First-principles data

cubic Laves phase PrPt2 was studied in DFT-r2SCAN, where its electrons per atom (filled shells, Pr 5d) equals 2.2, its band centre from the Fermi level (filled shells, Pr 5d) equals -3.21 eV, its electrons per atom (filled shells, Pt 5d) equals 8.9 and its band centre from the Fermi level (filled shells, Pt 5d) equals -3.54 eV.
Rh4Pt3Zn [#12] was studied in DFT-r2SCAN, where its electrons per atom (filled shells, Rh 4d) equals 8.3, its band centre from the Fermi level (filled shells, Rh 4d) equals -2.71 eV, its electrons per atom (filled shells, Pt 5d) equals 8.9, its band centre from the Fermi level (filled shells, Pt 5d) equals -3.80 eV, its electrons per atom (filled shells, Zn 3d) equals 10 and its band centre from the Fermi level (filled shells, Zn 3d) equals -7.22 eV.
Within DFT-r2SCAN, W2C [Pnnm] is found to have an electrons per atom (filled shells, W 5d) of 4.9, a band centre from the Fermi level (filled shells, W 5d) of -3.96 eV, an electrons per atom (filled shells, C 2p) of 3.3 and a band centre from the Fermi level (filled shells, C 2p) of -6.27 eV.
LaIrF6 [P-31c] was studied in DFT-r2SCAN, where its electrons per atom (filled shells, F 2p) equals 5.5 and its band centre from the valence band top (filled shells, F 2p) equals -5.04 eV.
TiRuRhSn [F-43m] was studied in DFT-r2SCAN, where its electrons per atom (filled shells, Sn 5s) equals 1.3, its band centre from the Fermi level (filled shells, Sn 5s) equals -9.26 eV, its electrons per atom (filled shells, Sn 5p) equals 2.8 and its band centre from the Fermi level (filled shells, Sn 5p) equals -4.60 eV.
RbKPuF6 [#163] was studied in r2SCAN+U, where its electrons per atom (filled shells, Pu 5f) equals 4.6, its band centre from the valence band top (filled shells, Pu 5f) equals -1.15 eV, its electrons per atom (filled shells, F 2p) equals 5.6 and its band centre from the valence band top (filled shells, F 2p) equals -2.96 eV.
Within DFT-r2SCAN, Zr4AlGe [#97] is found to have an electrons per atom (filled shells, Ge 4p) of 3.1 and a band centre from the Fermi level (filled shells, Ge 4p) of -2.70 eV.
LiPbSb [#129] was studied in r2SCAN+rVV10, where its electrons per atom (filled shells, Pb 6s) equals 1.9, its band centre from the valence band top (filled shells, Pb 6s) equals -8.11 eV, its electrons per atom (filled shells, Pb 6p) equals 2.1, its electrons per atom (filled shells, Sb 5s) equals 1.7, its band centre from the valence band top (filled shells, Sb 5s) equals -8.93 eV and its electrons per atom (filled shells, Sb 5p) equals 3.9.
ZrPd4Sn [Cmmm] was studied in DFT-r2SCAN, where its electrons per atom (filled shells, Zr 4d) equals 2.8, its band centre from the Fermi level (filled shells, Zr 4d) equals -2.80 eV, its electrons per atom (filled shells, Pd 4d) equals 9.3, its band centre from the Fermi level (filled shells, Pd 4d) equals -3.06 eV, its electrons per atom (filled shells, Sn 5s) equals 1.3 and its band centre from the Fermi level (filled shells, Sn 5s) equals -8.26 eV.
berthierite (FeSb2S4) [#62] was studied in DFT-r2SCAN, where its electrons per atom (filled shells, Fe 3d) equals 6.3, its band centre from the valence band top (filled shells, Fe 3d) equals -3.07 eV, its electrons per atom (filled shells, Sb 5s) equals 1.8, its band centre from the valence band top (filled shells, Sb 5s) equals -8.87 eV, its electrons per atom (filled shells, Sb 5p) equals 2.4 and its electrons per atom (filled shells, S 3p) equals 4.7.
Mn2PtAl [I-4m2] was studied in DFT-r2SCAN, where its electrons per atom (filled shells, Mn 3d) equals 5.6, its band centre from the Fermi level (filled shells, Mn 3d) equals -3.45 eV, its electrons per atom (filled shells, Pt 5d) equals 9.0, its band centre from the Fermi level (filled shells, Pt 5d) equals -4.45 eV, its electrons per atom (filled shells, Al 3p) equals 2.7 and its band centre from the Fermi level (filled shells, Al 3p) equals -4.08 eV.
Within DFT-r2SCAN, ScAl3 (scandium trialuminide) [#194] is found to have an electrons per atom (filled shells, Sc 3d) of 2.2, a band centre from the Fermi level (filled shells, Sc 3d) of -2.14 eV, an electrons per atom (filled shells, Al 3p) of 2.2 and a band centre from the Fermi level (filled shells, Al 3p) of -3.71 eV.
PtAu6Zn [#139] was studied in DFT-r2SCAN, where its electrons per atom (filled shells, Pt 5d) equals 9.3, its band centre from the Fermi level (filled shells, Pt 5d) equals -2.73 eV, its electrons per atom (filled shells, Au 5d) equals 9.8, its band centre from the Fermi level (filled shells, Au 5d) equals -4.37 eV, its electrons per atom (filled shells, Zn 3d) equals 10 and its band centre from the Fermi level (filled shells, Zn 3d) equals -7.55 eV.
Mg3Al [P63/mmc] was studied in DFT-r2SCAN, where its electrons per atom (filled shells, Al 3p) equals 3.5 and its band centre from the Fermi level (filled shells, Al 3p) equals -2.61 eV.
Within r2SCAN+rVV10, Cu3AsTe4 [#31] is found to have an electrons per atom (filled shells, Te 5s) of 1.8, a band centre from the Fermi level (filled shells, Te 5s) of -11.73 eV, an electrons per atom (filled shells, Te 5p) of 4.4 and a band centre from the Fermi level (filled shells, Te 5p) of -3.41 eV.
ZrVGa [Pnma] was studied in DFT-r2SCAN, where its electrons per atom (filled shells, Zr 4d) equals 3.0, its band centre from the Fermi level (filled shells, Zr 4d) equals -1.71 eV, its electrons per atom (filled shells, V 3d) equals 3.8, its band centre from the Fermi level (filled shells, V 3d) equals -1.53 eV, its electrons per atom (filled shells, Ga 4s) equals 1.2 and its band centre from the Fermi level (filled shells, Ga 4s) equals -6.79 eV.